First-principles data

Q: What does r²SCAN give for CaGaPt (space group Pnma, orthorhombic)?
A: The electrons per atom (filled shells, Pt 5d) is 9.2, the band centre from the Fermi level (filled shells, Pt 5d) is -3.37 eV, the electrons per atom (filled shells, Ga 4s) is 1.4, the band centre from the Fermi level (filled shells, Ga 4s) is -6.49 eV, the electrons per atom (filled shells, Ga 4p) is 2.5 and the band centre from the Fermi level (filled shells, Ga 4p) is -2.93 eV.

Task: estimate the r²SCAN result for Co2Ni3Pt3 (space group Immm).
Answer: electrons per atom (filled shells, Co 3d) 7.7, band centre from the Fermi level (filled shells, Co 3d) -2.85 eV, electrons per atom (filled shells, Ni 3d) 8.8, band centre from the Fermi level (filled shells, Ni 3d) -2.04 eV, electrons per atom (filled shells, Pt 5d) 9.0 and band centre from the Fermi level (filled shells, Pt 5d) -3.84 eV

Q: What does r2SCAN+rVV10 give for Br<sub>6</sub>CdRb<sub>2</sub>Tl<sub>2</sub> (space group C2/m, monoclinic)?
A: The electrons per atom (filled shells, Rb 4p) is 6.0, the band centre from the valence band top (filled shells, Rb 4p) is -9.70 eV, the electrons per atom (filled shells, Tl 6s) is 1.9, the band centre from the valence band top (filled shells, Tl 6s) is -3.57 eV, the electrons per atom (filled shells, Tl 6p) is 0.8 and the electrons per atom (filled shells, Cd 4d) is 10.

Q: What does r²SCAN give for InIrSc (space group P-62m, hexagonal)?
A: The electrons per atom (filled shells, Sc 3d) is 1.8, the band centre from the Fermi level (filled shells, Sc 3d) is -2.08 eV, the electrons per atom (filled shells, Ir 5d) is 8.1, the band centre from the Fermi level (filled shells, Ir 5d) is -2.43 eV, the electrons per atom (filled shells, In 5s) is 1.2 and the band centre from the Fermi level (filled shells, In 5s) is -6.18 eV.

Q: What does r²SCAN give for Pd3CrS4 (space group P-43m)?
A: The electrons per atom (filled shells, Pd 4d) is 9.0, the band centre from the Fermi level (filled shells, Pd 4d) is -3.26 eV, the electrons per atom (filled shells, Cr 3d) is 5.2, the band centre from the Fermi level (filled shells, Cr 3d) is -3.05 eV, the electrons per atom (filled shells, S 3p) is 4.4 and the band centre from the Fermi level (filled shells, S 3p) is -4.56 eV.

Task: estimate the r2SCAN+rVV10 result for Y6AuSb2 (space group P-62m).
Answer: electrons per atom (filled shells, Y 4d) 2.1, band centre from the Fermi level (filled shells, Y 4d) -1.90 eV, electrons per atom (filled shells, Au 5d) 9.4, band centre from the Fermi level (filled shells, Au 5d) -5.25 eV, electrons per atom (filled shells, Sb 5s) 1.5 and band centre from the Fermi level (filled shells, Sb 5s) -9.98 eV

Q: What does r2SCAN+rVV10 give for C<sub>6</sub>H<sub>8</sub>CdN<sub>10</sub>O<sub>4</sub> (space group C2/c, monoclinic)?
A: The electrons per atom (filled shells, Cd 4d) is 10, the band centre from the valence band top (filled shells, Cd 4d) is -6.60 eV, the electrons per atom (filled shells, C 2p) is 2.2, the band centre from the valence band top (filled shells, C 2p) is -6.16 eV, the electrons per atom (filled shells, O 2p) is 4.8 and the band centre from the valence band top (filled shells, O 2p) is -3.23 eV.

Task: estimate the r²SCAN result for InAlF6 (space group R-3).
Answer: electrons per atom (filled shells, In 5s) 0.4, band centre from the valence band top (filled shells, In 5s) -4.51 eV, electrons per atom (filled shells, In 5p) 0.5, band centre from the valence band top (filled shells, In 5p) -2.68 eV, electrons per atom (filled shells, Al 3p) 0.5 and band centre from the valence band top (filled shells, Al 3p) -2.77 eV

Task: estimate the r²SCAN result for ClCu<sub>6</sub>O<sub>8</sub>Sc (space group Fm-3m, cubic).
Answer: electrons per atom (filled shells, Cu 3d) 9.2, band centre from the Fermi level (filled shells, Cu 3d) -3.06 eV, electrons per atom (filled shells, Sc 3d) 1.1, band centre from the Fermi level (filled shells, Sc 3d) -4.26 eV, electrons per atom (filled shells, Cl 3p) 5.7 and band centre from the Fermi level (filled shells, Cl 3p) -2.57 eV

Task: estimate the r²SCAN result for GaGeRh<sub>2</sub>Y (space group I4mm, tetragonal).
Answer: electrons per atom (filled shells, Ga 4p) 2.3, band centre from the Fermi level (filled shells, Ga 4p) -3.17 eV, electrons per atom (filled shells, Ge 4s) 1.3, band centre from the Fermi level (filled shells, Ge 4s) -9.59 eV, electrons per atom (filled shells, Ge 4p) 2.8 and band centre from the Fermi level (filled shells, Ge 4p) -3.72 eV

Task: estimate the r²SCAN result for H<sub>6</sub>Ni<sub>2</sub>Yb (space group P6/mmm, hexagonal).
Answer: electrons per atom (filled shells, H 1s) 1.2 and band centre from the Fermi level (filled shells, H 1s) -5.97 eV

Q: What does r2SCAN+rVV10 give for Sr3Ca3SnS8 (space group R-3m)?
A: The electrons per atom (filled shells, Sn 5s) is 1.2, the band centre from the valence band top (filled shells, Sn 5s) is -7.05 eV, the electrons per atom (filled shells, Sn 5p) is 2.0, the electrons per atom (filled shells, S 3p) is 5.3 and the band centre from the valence band top (filled shells, S 3p) is -1.26 eV.

Task: estimate the r²SCAN result for AlAuGa<sub>2</sub>La (space group Imm2, orthorhombic).
Answer: electrons per atom (filled shells, La 5d) 2.2, band centre from the Fermi level (filled shells, La 5d) -2.42 eV, electrons per atom (filled shells, La 4f) 0.2, band centre from the Fermi level (filled shells, La 4f) -1.68 eV, electrons per atom (filled shells, Au 5d) 9.5 and band centre from the Fermi level (filled shells, Au 5d) -5.64 eV

Task: estimate the r2SCAN+rVV10 result for Cs<sub>4</sub>HfS<sub>4</sub> (space group I-42m, tetragonal).
Answer: electrons per atom (filled shells, Cs 5p) 6.0, band centre from the valence band top (filled shells, Cs 5p) -7.82 eV, electrons per atom (filled shells, Hf 5d) 2.8, electrons per atom (filled shells, S 3p) 5.0 and band centre from the valence band top (filled shells, S 3p) -0.93 eV

Task: estimate the r²SCAN result for FeGe<sub>2</sub>Y<sub>2</sub> (space group C2/m, monoclinic).
Answer: electrons per atom (filled shells, Ge 4p) 3.1 and band centre from the Fermi level (filled shells, Ge 4p) -2.80 eV

Task: estimate the r²SCAN result for B<sub>2</sub>CPu (space group R-3m, rhombohedral).
Answer: electrons per atom (filled shells, Pu 6d) 2.0, band centre from the Fermi level (filled shells, Pu 6d) -4.47 eV, electrons per atom (filled shells, Pu 5f) 5.2, band centre from the Fermi level (filled shells, Pu 5f) -1.13 eV, electrons per atom (filled shells, B 2p) 2.3 and band centre from the Fermi level (filled shells, B 2p) -4.54 eV

Q: What does r2SCAN+U give for Ba<sub>3</sub>F<sub>2</sub>Mn<sub>2</sub>O<sub>14</sub>V<sub>4</sub> (space group C2/m, monoclinic)?
A: The electrons per atom (filled shells, Ba 5p) is 5.9, the band centre from the valence band top (filled shells, Ba 5p) is -10.68 eV, the electrons per atom (filled shells, Mn 3d) is 5.1, the band centre from the valence band top (filled shells, Mn 3d) is -1.82 eV, the electrons per atom (filled shells, V 3d) is 3.0 and the band centre from the valence band top (filled shells, V 3d) is -3.77 eV.

Task: estimate the r2SCAN+rVV10 result for C<sub>26</sub>H<sub>24</sub>Br<sub>2</sub>CoN<sub>4</sub>O<sub>8</sub> (space group P-1, triclinic).
Answer: electrons per atom (filled shells, N 2p) 3.7, band centre from the valence band top (filled shells, N 2p) -5.93 eV, electrons per atom (filled shells, H 1s) 0.6, band centre from the valence band top (filled shells, H 1s) -7.22 eV, electrons per atom (filled shells, Co 3d) 7.2 and band centre from the valence band top (filled shells, Co 3d) -1.77 eV

Q: What does r2SCAN+U+rVV10 give for Cl<sub>6</sub>Rb<sub>2</sub>W (space group C2/m, monoclinic)?
A: The electrons per atom (filled shells, Rb 4p) is 6.0, the band centre from the valence band top (filled shells, Rb 4p) is -9.52 eV, the electrons per atom (filled shells, W 5d) is 4.2, the electrons per atom (filled shells, Cl 3p) is 5.5 and the band centre from the valence band top (filled shells, Cl 3p) is -2.53 eV.

Task: estimate the r²SCAN result for CaGe<sub>2</sub>PtRu (space group I-4m2, tetragonal).
Answer: electrons per atom (filled shells, Ru 4d) 7.6, band centre from the Fermi level (filled shells, Ru 4d) -2.38 eV, electrons per atom (filled shells, Pt 5d) 9.0, band centre from the Fermi level (filled shells, Pt 5d) -4.26 eV, electrons per atom (filled shells, Ge 4s) 1.5 and band centre from the Fermi level (filled shells, Ge 4s) -9.41 eV

Task: estimate the r2SCAN+rVV10 result for Ba2AgAuAs2 (space group P-6m2).
Answer: electrons per atom (filled shells, Ba 5p) 6.0, band centre from the Fermi level (filled shells, Ba 5p) -13.90 eV, electrons per atom (filled shells, Ag 4d) 9.8, band centre from the Fermi level (filled shells, Ag 4d) -5.25 eV, electrons per atom (filled shells, Au 5d) 9.7 and band centre from the Fermi level (filled shells, Au 5d) -4.99 eV

Q: What does r²SCAN give for Bi<sub>2</sub>Pd<sub>7</sub>Pt<sub>2</sub> (space group Imm2, orthorhombic)?
A: The electrons per atom (filled shells, Pd 4d) is 9.3, the band centre from the Fermi level (filled shells, Pd 4d) is -2.66 eV, the electrons per atom (filled shells, Pt 5d) is 9.0, the band centre from the Fermi level (filled shells, Pt 5d) is -2.84 eV, the electrons per atom (filled shells, Bi 6s) is 1.7 and the band centre from the Fermi level (filled shells, Bi 6s) is -11.41 eV.

Task: estimate the r²SCAN result for Sc2RuPt (space group P4/mmm).
Answer: electrons per atom (filled shells, Sc 3d) 1.8, band centre from the Fermi level (filled shells, Sc 3d) -2.50 eV, electrons per atom (filled shells, Ru 4d) 7.6, band centre from the Fermi level (filled shells, Ru 4d) -1.94 eV, electrons per atom (filled shells, Pt 5d) 8.9 and band centre from the Fermi level (filled shells, Pt 5d) -3.99 eV

Q: What does r²SCAN give for Zn3WN4 (space group Pmn21)?
A: The electrons per atom (filled shells, Zn 3d) is 10, the band centre from the valence band top (filled shells, Zn 3d) is -5.45 eV, the electrons per atom (filled shells, W 5d) is 3.6, the band centre from the valence band top (filled shells, W 5d) is -3.87 eV, the electrons per atom (filled shells, N 2p) is 4.5 and the band centre from the valence band top (filled shells, N 2p) is -2.91 eV.

Q: What does r²SCAN give for ZnIn2Sn (space group P4/mmm)?
A: The electrons per atom (filled shells, Zn 3d) is 10, the band centre from the Fermi level (filled shells, Zn 3d) is -7.38 eV, the electrons per atom (filled shells, In 5s) is 1.3, the band centre from the Fermi level (filled shells, In 5s) is -4.86 eV, the electrons per atom (filled shells, In 5p) is 2.0 and the band centre from the Fermi level (filled shells, In 5p) is -3.95 eV.

Q: What does r²SCAN give for Co<sub>4</sub>InTi<sub>3</sub> (space group P4/mmm, tetragonal)?
A: The electrons per atom (filled shells, In 5p) is 2.8 and the band centre from the Fermi level (filled shells, In 5p) is -3.38 eV.

Q: What does r²SCAN give for FeMgY (space group Cmcm, orthorhombic)?
A: The electrons per atom (filled shells, Y 4d) is 2.4, the band centre from the Fermi level (filled shells, Y 4d) is -1.70 eV, the electrons per atom (filled shells, Fe 3d) is 6.8 and the band centre from the Fermi level (filled shells, Fe 3d) is -2.42 eV.

Task: estimate the r2SCAN+rVV10 result for C<sub>11</sub>H<sub>14</sub>ClN<sub>3</sub>O<sub>3</sub>S (space group P-1, triclinic).
Answer: electrons per atom (filled shells, C 2p) 2.6, band centre from the valence band top (filled shells, C 2p) -5.57 eV, electrons per atom (filled shells, H 1s) 0.6, band centre from the valence band top (filled shells, H 1s) -7.08 eV, electrons per atom (filled shells, O 2p) 4.9 and band centre from the valence band top (filled shells, O 2p) -4.35 eV

Task: estimate the r²SCAN result for Ga<sub>8</sub>La<sub>3</sub>Pd<sub>3</sub> (space group Immm, orthorhombic).
Answer: electrons per atom (filled shells, La 5d) 2.1, band centre from the Fermi level (filled shells, La 5d) -2.69 eV, electrons per atom (filled shells, La 4f) 0.2, band centre from the Fermi level (filled shells, La 4f) -1.90 eV, electrons per atom (filled shells, Pd 4d) 9.2 and band centre from the Fermi level (filled shells, Pd 4d) -3.36 eV

Q: What does r²SCAN give for AuGa<sub>3</sub>La (space group I-4m2, tetragonal)?
A: The electrons per atom (filled shells, Ga 4s) is 1.0, the band centre from the Fermi level (filled shells, Ga 4s) is -6.95 eV, the electrons per atom (filled shells, Ga 4p) is 2.2 and the band centre from the Fermi level (filled shells, Ga 4p) is -3.39 eV.

Task: estimate the r²SCAN result for Au4GaSn (space group C2/m).
Answer: electrons per atom (filled shells, Sn 5s) 1.6, band centre from the Fermi level (filled shells, Sn 5s) -7.45 eV, electrons per atom (filled shells, Sn 5p) 2.8 and band centre from the Fermi level (filled shells, Sn 5p) -3.71 eV

Q: What does r²SCAN give for Au<sub>5</sub>BiCu (space group P4/mmm, tetragonal)?
A: The electrons per atom (filled shells, Bi 6p) is 3.2 and the band centre from the Fermi level (filled shells, Bi 6p) is -3.28 eV.